First-principles data

IrCo$_{5}$Pt$_{2}$ [Amm2, #38] by PBEsol -> magnetic moment 1.26 μB per atom
RuCo$_{6}$Ag$_{3}$ [P3m1, #156], +2.4% uniaxial strain along [1-100] by r2SCAN -> magnetic moment 1.08 μB per atom
Mg$_{4}$MnCd$_{3}$S$_{4}$Te$_{4}$ [Cm, #8], +1.5% uniaxial strain along [010] by TPSSh -> magnetic moment 0.31 μB per atom
Co$_{2}$PtMn [Pmmm, #47] by HSE06 (remark: not the ground state) -> magnetic moment 2.09 μB per atom
Sc$_{5}$Co$_{4}$Sb [P4/mmm, #123], spins ferromagnetic by MS-PBEl -> magnetic moment 0.13 μB per atom
Rh5Co [P2/m], spins parallel by r2SCAN -> magnetic moment 0.70 μB per atom
Sb$_{2}$RuFeO$_{6}$ [Cm, #8], -1.5% uniaxial strain along [100] by PBEsol -> magnetic moment 0.45 μB per atom
H$_{4}$NiO$_{2}$I$_{2}$ [Pmna, #53], at 2.5 GPa by LDA+U -> magnetic moment 0.22 μB per atom
PuPd$_{2}$Si$_{2}$ [I4/mmm, #139], +2.4% biaxial strain in the (110) plane, other dimensions held by HSE06 -> magnetic moment 0.00 μB per atom
V$_{3}$Se$_{4}$Te$_{2}$ [P$\bar{6}$m2, #187] by HSE06+D3(BJ) -> magnetic moment 0.36 μB per atom
MnCoFe$_{2}$ [P4/mmm, #123] by MS0 -> magnetic moment 1.83 μB per atom
Nb$_{4}$Mo$_{3}$Co$_{2}$ [P$\bar{3}$m1, #164] by PBEsol+SOC -> magnetic moment 0.26 μB per atom
Fe$_{2}$MnB$_{2}$ [P4/mbm, #127] by PBEsol+SOC -> magnetic moment 0.93 μB per atom
α-O [C2/m], started as C2/m by OFR2 -> magnetic moment 1.00 μB per atom
TiHf$_{2}$VO$_{8}$ [C222, #21] by HSE06 -> magnetic moment 0.08 μB per atom
Sc5Co4Ga [P4/mmm], +1.6% uniaxial strain along [100] by PBEsol -> magnetic moment 0.04 μB per atom
FeRhCu$_{2}$ [P4/mmm, #123] by WC -> magnetic moment 0.96 μB per atom
KGdTe$_{2}$ [R$\bar{3}$m, #166], +0.5% uniaxial strain along [1-100] by PBEsol -> magnetic moment 1.75 μB per atom
Mn$_{8}$Co$_{10}$NiPd [I4/mmm, #139], +1.2% biaxial strain in the (001) plane by r2SCAN -> magnetic moment 1.89 μB per atom
SrCu3O4 [Cmmm] by WC -> magnetic moment 0.01 μB per atom
SmLa$_{2}$O$_{4}$Cl [P4/mmm, #123] by PBEsol -> magnetic moment 0.62 μB per atom
Hf$_{4}$CrC$_{2}$Te [P$\bar{6}$m2, #187], on the lattice of Hf4AlC2Te by rMS-RPBEl -> magnetic moment 0.38 μB per atom
RbFeO$_{6}$I [P312, #149], at 20 GPa by HSE06 -> magnetic moment 0.22 μB per atom
Fe$_{2}$TiO$_{4}$ [Fd$\bar{3}$m, #227] by WC -> magnetic moment 1.14 μB per atom [experiment: saturation moment per atom = 0.0514 μB (spinel)]